We ran r2SCAN+rVV10 shifted to the HSE06 gap on Cs2Y2NpSe6 (C2/m) and found that its index of refraction at 589 nm for light polarized perpendicular to the ab-plane is 2.20, its refractive index for 589 nm light polarised at an angle of 6° to the a-axis is 2.40 and its refractive index at 589 nm nearly normal to the ac plane is 2.41.
We ran r2SCAN shifted to the HSE06 gap on CaCu2SnS4 (I-42m) and found that its ordinary-ray index of refraction at a wavelength of 589 nm is 2.89 and its refractive index along the c axis at 589 nm is 2.91.
When FrNaF2 (P4/nmm) is calculated with r2SCAN shifted to the HSE06 gap + SOC, the ordinary-ray index of refraction at a wavelength of 589 nm is 1.53 and the refractive index along the c axis at 589 nm is 1.54.
We ran r2SCAN shifted to the HSE06 gap on KAmNb4O12 (Amm2) and found that its refractive index along the a axis at 589 nm is 2.25, its real part of the refractive index for E ∥ b at 589 nm is 2.20 and its refractive index along the c axis at 589 nm is 2.18.
We ran r2SCAN shifted to the HSE06 gap on Rb2Mg5P4 (Cmcm) and found that its refractive index along the a axis at 589 nm is 2.81, its real part of the refractive index for E ∥ b at 589 nm is 2.85 and its refractive index along the c axis at 589 nm is 2.82.
When CsK2AuO (P4/mmm) is calculated with r2SCAN+rVV10 shifted to the HSE06 gap, the ordinary-ray index of refraction at a wavelength of 589 nm is 1.99 and the refractive index along the c axis at 589 nm is 2.15.
When C12H16O4 (P-1) is calculated with r2SCAN+rVV10 shifted to the HSE06 gap, the refractive index at 589 nm nearly normal to the ac plane is 1.55, the refractive index (589 nm, 41° from c) is 1.66 and the refractive index for 589 nm light polarised at an angle of 27° to the a-axis is 1.86.
When Tl2SrPuSe4 (P2/m) is calculated with r2SCAN+rVV10 shifted to the HSE06 gap, the refractive index for 589 nm light polarised at an angle of 35° to the a-axis is 2.41, the refractive index (589 nm, 53° from c) is 2.64 and the real part of the refractive index for E ∥ b at 589 nm is 2.98.
When CaIn2Te4 (I4/m) is calculated with r2SCAN+rVV10 shifted to the HSE06 gap, the ordinary-ray index of refraction at a wavelength of 589 nm is 3.08 and the refractive index along the c axis at 589 nm is 3.47.
We ran r2SCAN+rVV10 shifted to the HSE06 gap on K2SBr2Cl4 (I4/m) and found that its ordinary-ray index of refraction at a wavelength of 589 nm is 2.40 and its refractive index along the c axis at 589 nm is 2.87.
We ran r2SCAN+U+rVV10 shifted to the HSE06 gap on Co(OH)2 (C2/m) and found that its refractive index (589 nm, 25° from c) is 1.76, its refractive index for 589 nm light polarised at an angle of 26° to the a-axis is 1.78 and its real part of the refractive index for E ∥ b at 589 nm is 1.79.
When Cu2O(PO4) (Pnnm) is calculated with r2SCAN shifted to the HSE06 gap, the refractive index along the a axis at 589 nm is 4.56, the real part of the refractive index for E ∥ b at 589 nm is 2.45 and the refractive index along the c axis at 589 nm is 1.73.
When K2PbHgF6 (P4mm) is calculated with r2SCAN shifted to the HSE06 gap, the ordinary-ray index of refraction at a wavelength of 589 nm is 1.63 and the refractive index along the c axis at 589 nm is 1.62.
When CsRbSb2O4 (C2) is calculated with r2SCAN shifted to the HSE06 gap, the real part of the refractive index for E ∥ b at 589 nm is 1.84, the n (λ = 589 nm, E nearly ⊥ bc) is 1.91 and the refractive index (589 nm, 6° from c) is 2.01.
We ran r2SCAN+rVV10 shifted to the HSE06 gap on TlSr2LaS4 (P2/m) and found that its real part of the refractive index for E ∥ b at 589 nm is 2.49, its refractive index for 589 nm light polarised at an angle of 36° to the a-axis is 2.50 and its refractive index (589 nm, 18° from c) is 2.56.
When MgVSi2O6 (C2/c) is calculated with r2SCAN+U shifted to the HSE06 gap, the principal refractive index at 589 nm (17° from b) is 1.70, the refractive index for 589 nm light polarised at an angle of 32° to the a-axis is 1.70 and the refractive index (589 nm, 49° from c) is 1.74.
We ran r2SCAN+rVV10 shifted to the HSE06 gap on MnGa2TeSe3 (P1) and found that its refractive index for 589 nm light polarised at an angle of 52° to the a-axis is 2.88, its principal refractive index at 589 nm (20° from b) is 2.90 and its refractive index (589 nm, 22° from c) is 2.94.
When TlSrLaBr6 (P-31c) is calculated with r2SCAN+rVV10 shifted to the HSE06 gap, the ordinary-ray index of refraction at a wavelength of 589 nm is 1.86 and the refractive index along the c axis at 589 nm is 1.83.
We ran r2SCAN shifted to the HSE06 gap on Ba3Cu2F12 (Pnnm) and found that its refractive index along the a axis at 589 nm is 1.72, its real part of the refractive index for E ∥ b at 589 nm is 1.72 and its refractive index along the c axis at 589 nm is 1.76.
When KCrP2Se5S2 (C2) is calculated with r2SCAN+rVV10 shifted to the HSE06 gap, the index of refraction at 589 nm for light polarized perpendicular to the ab-plane is 2.48, the real part of the refractive index for E ∥ b at 589 nm is 2.80 and the refractive index along the a axis at 589 nm is 2.81.
When HgCdBr2 (R-3m) is calculated with r2SCAN+rVV10 shifted to the HSE06 gap, the ordinary-ray index of refraction at a wavelength of 589 nm is 2.32 and the refractive index along the c axis at 589 nm is 2.30.
When Ac2CdCl8 (C2/m) is calculated with r2SCAN+rVV10 shifted to the HSE06 gap, the refractive index (589 nm, 31° from c) is 1.82, the refractive index for 589 nm light polarised at an angle of 32° to the a-axis is 1.87 and the real part of the refractive index for E ∥ b at 589 nm is 1.91.
When LiInGeO4 (Pnma) is calculated with r2SCAN shifted to the HSE06 gap, the refractive index along the a axis at 589 nm is 1.84, the real part of the refractive index for E ∥ b at 589 nm is 1.81 and the refractive index along the c axis at 589 nm is 1.85.
When Na2Si2O5 (P21/c) is calculated with r2SCAN shifted to the HSE06 gap, the RI at 589 nm (close to the ab-plane normal) is 1.49, the refractive index for 589 nm light polarised at an angle of 3° to the a-axis is 1.49 and the real part of the refractive index for E ∥ b at 589 nm is 1.51. In the lab, it shows a refractive index of 1.521 (natrosilite (β), at 589 nm, greatest principal value).